First-principles data

diamond cubic silicon (space group Fd$\bar{3}$m, no. 227), nickel–aluminum defect pair ($\mathrm{Ni_{i}}$–$\mathrm{Al_{Si}}$), charge 0, spin 1/2, about Cs symmetry, nucleus: Si with 4 Si at 2.34 to 2.45 Å and 1 Ni at 2.38 Å, 2.38 Å from the atom with the most spin, mean of 2 alike; PBEsol on HSE06 geometries (remark: the isotropic part lacks core polarization); isotropic HFCC of ²⁹Si 5.11 MHz; axial component b of the ²⁹Si hyperfine tensor (A∥ = a + 2b) 0.93 MHz
zinc-blende SiGe (space group F-43m), interstitial C, an ordered alloy, charge -1, spin 1/2, about Cs symmetry, nucleus: Si with 4 Ge at 2.38 to 2.40 Å, 5.74 Å from the atom with the most spin, mean of 4 alike; PBEsol on HSE06 geometries (remark: the isotropic part lacks core polarization); isotropic HFCC of ²⁹Si -20.5 MHz; axial component b of the ²⁹Si hyperfine tensor (A∥ = a + 2b) -1.15 MHz
β-Si3N4 (space group P63/m), interstitial Au, charge 0, spin 1/2, about C3h symmetry, nucleus: Si with 4 N at 1.73 to 1.74 Å, 3.96 Å from the atom with the most spin, mean of 6 alike; HSE06 (remark: the isotropic part lacks core polarization); isotropic HFCC of ²⁹Si 0.49 MHz; axial component b of the ²⁹Si hyperfine tensor (A∥ = a + 2b) -0.25 MHz
4H-silicon carbide, vacancy–titanium defect pair ($\mathrm{V_{C}}$–$\mathrm{Ti_{Si}}$), 4H polytype, charge +1, spin 1/2, on the hexagonal site of C and the quasi-cubic site of Si, about Cs symmetry, nucleus: Si with 4 C at 1.88 to 1.93 Å, 4.79 Å from the atom with the most spin; HSE06 (remark: the isotropic part lacks core polarization); isotropic HFCC of ²⁹Si -21.3 MHz; axial component b of the ²⁹Si hyperfine tensor (A∥ = a + 2b) -3.19 MHz
alpha-quartz SiO2 (space group P3221), interstitial C, charge +1, spin 1/2, about C1 symmetry, nucleus: Si with 3 O at 1.58 Å and 1 C at 1.97 Å, 2.69 Å from the atom with the most spin; r2SCAN on HSE06 geometries (remark: a lower, rearranged state exists; the isotropic part lacks core polarization); isotropic HFCC of ²⁹Si -175 MHz; axial component b of the ²⁹Si hyperfine tensor (A∥ = a + 2b) -16.1 MHz
sinoite (disilicon dinitride oxide), phosphorus dopant on a silicon site ($\mathrm{P_{Si}}$), charge 0, spin 1/2, about C1 symmetry, nucleus: Si with 1 O at 1.62 Å and 3 N at 1.71 to 1.73 Å, 3.02 Å from the atom with the most spin; DD-PBE0 on HSE06 geometries (remark: this charge is never the stable one; the isotropic part lacks core polarization); isotropic HFCC of ²⁹Si -28.6 MHz; axial component b of the ²⁹Si hyperfine tensor (A∥ = a + 2b) -1.98 MHz